Simulation summary

- cubic MgSe (space group #217): r²SCAN calculated energy gap 3.30 eV [expt.: MgSe (zinc blende, F-43m): band gap 4.05 eV (300 K)]
- (0 1 0) orthorhombic NbW4Mo surface (space group #38), 6.3 Å film: PET-MAD-S 1.6 (machine-learned potential) E_surf 3.80 J/m2
- hexagonal NbCu2 (space group #191): r²SCAN calculated energy gap 0.00 eV
- rhombohedral perovskite BiAlO3, substitutional Sb impurity at the Bi site, 1 in 8: HSE06 calculated widest gap in the density of states around E_F 3.856 eV, calculated E_gap (HOMO-LUMO) 3.856 eV
- PtPd3P (space group C2/m): r²SCAN mean atomic volume 15.1 A^3/atom
- tetragonal Hg2ZnSTe2 (space group #119): HSE06 calculated energy gap 0.54 eV
- (0 0 1) tetragonal PdNi4Cu4 surface (space group #139), 7.1 Å film: HSEsol (remark: doubtful) spin polarization ratio near the Fermi energy 1.86 %
- (1 0 0) CrB-type LaGa surface, 6.7 Å film: r²SCAN work function Φ 3.19 eV
- triclinic BaAg2GeSeTe3 (space group #1), neutral Ag vacancy defect (site 1 of 2), 32-atom cell, from the pure elements: PBEsol E_form 0.38 eV
- rhombohedral RbNbCl6 (space group #166), substitutional I impurity at the Cl site, 1 in 24: HSE06 calculated widest gap in the density of states around E_F 2.572 eV, calculated E_gap (HOMO-LUMO) 2.572 eV
- (0 0 1) monoclinic MgPd2Ag6 surface (space group #12), 18.0 Å film: BLYP work function Φ 3.98 eV
- (0 0 1) orthorhombic CsPO2H2 surface (space group #62), 11.9 Å film: HSE06 EA 0.51 eV
- tetragonal PtRh2S4 (space group #141): MS-PBEl N(E) within ~0.4 eV of E_F 0.511 states/eV per atom
- AgZn2GaSe4 (space group Pm), Sn substituting for Ga, 1 in 4: r2SCAN50 calculated E_gap (HOMO-LUMO) 2.270 eV, net μ_spin per cell 1 Bohr magnetons, maximum local spin moment 0.180 Bohr magnetons
- rhombohedral Y2NO (space group #166): HSE06 (remark: doubtful: it includes the strain energy of another functional's geometry) formation energy per atom -2.45 eV per atom
- hexagonal SrAu2In (space group #194), neutral Au vacancy defect, 32-atom cell: r²SCAN N(E) within ~0.4 eV of E_F 0.458 states/eV per atom
- tetragonal Au2Zn2In (space group #139): BEEF-vdW N(E) within ~0.2 eV of E_F 0.333 states/eV per atom
- trigonal K3Ta2FeO9 (space group #164), neutral K vacancy defect (site 2 of 2), 30-atom cell, from the pure elements: GAM (remark: doubtful: it includes the strain energy of another functional's geometry) E_form 3.39 eV
- PdNi2Si4 (space group R-3m), (11-20) surface, 9.1 Å film: N12 N(E) within ~0.2 eV of E_F 0.331 states/eV per atom
- tetragonal LaPd2SbP (space group #129): PBEsol elastic stiffness constant C44 35.64 GPa, ν_VRH 0.353, polycrystalline P-wave velocity 4.544 km/s, shear sound speed (polycrystalline) 2.168 km/s, θ_D^el 268.1 K
- triclinic Hg7Se2Te5 (space group #1), substitutional S impurity at the Te site (site 2 of 5), 1 in 10: r²SCAN calculated E_gap (HOMO-LUMO) 0.000 eV
- (0 1 0) orthorhombic Mg3LaY2Ir3 surface (space group #38), 12.5 Å film: r²SCAN N(E) within ~0.2 eV of E_F 0.445 states/eV per atom
- triclinic La6IrP2Se3 (space group #2), substitutional Cl impurity at the Se site (site 2 of 2), 1 in 9: PBEsol energy of substitution 0.20 eV
- Rh3Zn2Al (space group Cmmm), neutral Al vacancy, 36-atom cell, from the pure elements: PET-OMAD-S (machine-learned potential) E_form 4.57 eV